Calculated properties

Zr3N2 [Fddd], (013) slab by r²SCAN+rVV10 => work function 3.16 eV
Zr6Hf3N [Cmc21], (130) slab by r2SCAN => work function 3.09 eV
In4As3S [I-42m], (101) slab by r²SCAN+rVV10 => work function 4.25 eV
Au3K2 [Immm], (001) slab by r2SCAN => work function 1.57 eV
Ti6CN [P-31c], (11-22) slab by PBEsol => work function 4.09 eV
RuScB2 [Pnma], (201) slab by r2SCAN => work function 3.92 eV
SnCu2Li [P63/mmc], (10-10) slab by r2SCAN => work function 3.28 eV
MgZr6N [P-1], (-112) surface by r2SCAN => work function 3.51 eV
Ag3Pd2Li [P4/mmm], (102) slab by r2SCAN => work function 3.96 eV
Al3Zr4 [P6/mmm], (10-11) slab by r2SCAN => work function 3.80 eV
Fe2Co2Al [R-3m], (11-20) surface by r2SCAN => work function 4.76 eV
Zn6Ag6Mg [Immm], (011) slab by r2SCAN => work function 4.19 eV
V3AlC2 [P63/mmc], (10-12) surface by r2SCAN => work function 3.77 eV
MoHfN2 [Pnma], (111) slab by r2SCAN => work function 3.67 eV
AlTcZr2 [P4/mmm], (102) slab by r2SCAN => work function 4.13 eV
beta-pyrochlore Os2CsO6, (211) slab by r²SCAN+rVV10 => work function 5.11 eV
ScBa2LiO4 [P4/mmm], (001) slab by r2SCAN => work function 1.94 eV
Hf3S2 [I4/mmm], (001) surface by r²SCAN+D4 => work function 3.76 eV
VNdGe3 [P63/mmc], (21-30) slab by PBEsol => work function 4.40 eV
AlNbHf2 [Cmcm], (010) slab by r2SCAN => work function 4.56 eV
Ga4Nb5 [P63/mcm], (11-22) slab by LDA => work function 4.60 eV
ScGeSe [P4/nmm], (001) slab by r2SCAN => work function 5.68 eV
hcp scandium [P63/mmc], (10-12) slab by r2SCAN => work function 2.99 eV [measured: Sc (hcp, P63/mmc): work function 3.5 eV]
Zr3Hf6N [Cmc21], (110) slab by r2SCAN => work function 3.59 eV
Zn3RhCa2 [R-3m], (21-31) slab by r2SCAN => work function 2.96 eV
Ga2Li3 [R-3m], (01-12) slab by r2SCAN => work function 2.97 eV
Ta3HfMg2N6 [P63/mcm], (11-22) slab by r2SCAN => work function 4.08 eV
NiFe2 [Cmcm], (111) slab by r2SCAN => work function 4.32 eV
Ti5O [C2/c], (311) slab by r2SCAN => work function 3.94 eV
AlB2-type ScB2 [P6/mmm], (10-12) surface by r2SCAN => work function 3.87 eV [measured: ScB2 (P6/mmm): work function 2.9 eV (298 K)]
Th2MgGe2 [P4/mbm], (100) surface by r2SCAN => work function 3.56 eV
Ga6Pt4La [P-6m2], (11-22) slab by r²SCAN+rVV10 => work function 4.07 eV